Computed values

PBEsol predicts that Y2Sc3N5 in C2/m has a lattice constant a of 10.85 angstrom, a b-axis length of 3.279 angstrom, a c-axis lattice parameter of 8.043 angstrom, a mass per unit volume of 5.108 g cm⁻³, a mean NN distance of 2.243 angstrom and an angle between the a and c axes of the conventional cell of 119.6 deg.